Li2Si3C3 (P3m1, #156) | DFT (r2SCAN) | bulk modulus B0: 66 GPa
YPt2Ga (Pnma, #62) | DFT-PBE | bulk modulus B0: 129 GPa
CaAs (P-62m, #189) | r2SCAN+rVV10 | bulk modulus B0: 52 GPa
LiEuAs (Pnma, #62) | DFT (r2SCAN) | bulk modulus B0: 43 GPa